* AlB2-type magnesium diboride in P6/mmm: r2SCAN thermal pressure coefficient along the a axis at 300 K 3.6 MPa/K, b-axis thermal pressure coefficient at 300 K 3.6 MPa/K, ∂P_c/∂T at constant strain at 300 K 4.0 MPa/K
* tetragonal Cu2AgSbS4 in I-42m: r2SCAN thermal pressure coefficient along the a axis at 300 K 2.2 MPa/K, b-axis thermal pressure coefficient at 300 K 2.2 MPa/K, ∂P_c/∂T at constant strain at 300 K 2.0 MPa/K